Simulation summary

Hf2PdCu2 in P4/mbm, (101) surface, 12.3 Å film by vdW-DF3-opt2 → electronic density of states near the Fermi level (within about 0.2 eV) 0.833 states/eV per atom
BaMgAuZn in R3m, neutral Au vacancy, 32-atom cell, from the pure elements by HSE06 hybrid DFT (remark: doubtful: it includes the strain energy of another functional's geometry) → formation enthalpy 1.86 eV